K(HNO3)2(NO3) (P1, no. 1) | r²SCAN+rVV10 | density 2.08 g/cm³ | energy above competing phases 10 meV/atom | cohesive energy 3.74 eV/atom
Rb4Sr2ZrNbO7N (Pc, no. 7) | r²SCAN+rVV10 | density 5.02 g/cm³ | energy above competing phases 47 meV/atom | cohesive energy 5.25 eV/atom
Lu5CdSc5SiO18 (Pc) | r²SCAN0 | density 6.80 g/cm³ | energy above competing phases 100 meV/atom
Co3Ni2Al5 (R-3m, no. 166) | r2SCAN | density 6.13 g/cm³ | energy above competing phases 2 meV/atom | cohesive energy 4.74 eV/atom | states at Fermi level 0.25 per eV per atom
Ti2V10W3Ag5 (P4/mmm) | r2SCAN | density 9.34 g/cm³ | cohesive energy 4.73 eV/atom | states at Fermi level 0.994 per eV per atom
Cu2SiTe2Se (Cmc21) | r2SCAN | density 5.62 g/cm³ | energy above competing phases 64 meV/atom | cohesive energy 3.41 eV/atom
Mg4NiRh6As6 (Im-3m) | r2SCAN | density 7.74 g/cm³ | energy above competing phases 25 meV/atom | cohesive energy 4.25 eV/atom | states at Fermi level 0.29 per eV per atom
Tb5SiSe4 (I4/m, no. 87) | r2SCAN | density 7.77 g/cm³ | energy above competing phases 1 meV/atom | states at Fermi level 0.37 per eV per atom
Ir2CuC (P6_3/mmc, no. 194), NSP calculation | r2SCAN | density 16.20 g/cm³ | cohesive energy 5.96 eV/atom | states at Fermi level 0.633 per eV per atom
Nb2O5 (I4mm, no. 107) | r2SCAN | density 4.43 g/cm³ | energy above competing phases 16 meV/atom | cohesive energy 6.74 eV/atom; vs experimental value: Nb2O5 (phase not stated): density 4.568 g/cm³ (single crystal, specific gravity, crystals from hydrosulphate fusion), cohesive energy 6.85 eV per atom (atomization enthalpy at 298 K, from measured heats, thermochemical cycle)
LuTa4Re3Os2 (R-3m, no. 166) | r2SCAN | density 18.56 g/cm³ | energy above competing phases 78 meV/atom | cohesive energy 7.92 eV/atom | states at Fermi level 0.19 per eV per atom
Ca15PoS14 (P63/mmc) | r2SCAN | density 2.93 g/cm³ | energy above competing phases 19 meV/atom | cohesive energy 4.88 eV/atom